First-principles data

HSE06 run on near-interface Si dangling bond (3 × N back bonds) with NH₂ added, Si₃N₄ on polar GaN faces, amorphous Si₃N₄ on GaN(0001̄) (N face), interface no. 2, 5.1 Å from the interface into the Si₃N₄ (remark: one site in one model; the site was built around H, so may be tight; a lower structure may be missing; not checked against measurements) finished: ΔE_rxn for passivation against N₂ and H₂ molecules at a mid-gap E_F of GaN (negative exothermic) = -2.70 eV, energy of passivation by NH₃ with release of 1/2 H₂ (exothermic if negative), Fermi level at mid-gap of GaN = -1.59 eV